Within r2SCAN, a Rh interstitial defect in monoclinic HfO2 [P2_1/c, No. 14] (net charge -1 e) (remark: such values missed their lab check, which had only other elements; the frozen core may make Hf's shifts 10 to 20% too large) is found to have a ΔE_B(Hf 4f) relative to the perfect crystal (initial state, mean of 2 atoms 2.6 Å from the defect centre) of -0.40 eV, an initial-state Hf 4f BE shift vs. pristine bulk (one atom at 2.7 Å from the defect center, lower-valued of 2 distinct environments there) of -0.43 eV, an initial-state Hf 4f core-level binding energy shift relative to the pristine crystal for an atom 2.7 Å from the defect center (higher value of 2 inequivalent site types at that distance) of -0.21 eV, an initial-state Hf 4f core-level binding energy shift relative to the pristine crystal for an atom 2.8 Å from the defect center of -0.34 eV, an initial-state Hf 4f core-level binding energy shift relative to the pristine crystal for an atom 2.9 Å from the defect center of -0.04 eV and an initial-state Hf 4f core-level binding energy shift relative to the pristine crystal for an atom 4.9 Å from the defect center of -0.36 eV.